VFeLiO4 in Cmcm, #63 by PBE+U => net spin moment 0.00 μ_B/atom
MnZnBa3O6 in R-3c, #167 by r²SCAN => net spin moment 0.00 μ_B/atom
SrMn2As2 in P-3m1, spins alternating (11-20) planes by HSE => net spin moment 0.00 μ_B/atom
nickel (Ni) in Im-3m, #229 by GGA-PBE => net spin moment 0.52 μ_B/atom; vs measured: Ni (bcc, Im-3m): saturation moment per atom = 0.52 μB (film under 3.5 nm thick on GaAs(001))
MnZnPO5 in C2/c, #15 by PBE+U => net spin moment 0.50 μ_B/atom
EuVSe4 in I41/amd by r²SCAN => net spin moment 1.01 μ_B/atom
PtVSSe3 in P3m1, #156, [1-100]–[0001] shear strain: +1.5% by HSE => net spin moment 0.24 μ_B/atom
AlSnCoRu in P4mm, #99 by GGA-PBEsol => net spin moment 0.07 μ_B/atom
B27 iron monoboride, ferromagnetic order by GGA-PBE => net spin moment 0.57 μ_B/atom; vs measured: FeB (Pnma): saturation moment per atom = 0.56 μB (extrapolated to 0 K)
VMoS4 in P-6m2, #187, (0001)-plane biaxial strain: +3%, cell clamped out of plane by DFT-LDA => net spin moment 0.10 μ_B/atom
Al2CoCu in P4/mmm, #123 by r²SCAN => net spin moment 0.16 μ_B/atom
MnCd3O4 in P4/mmm by r²SCAN => net spin moment 0.00 μ_B/atom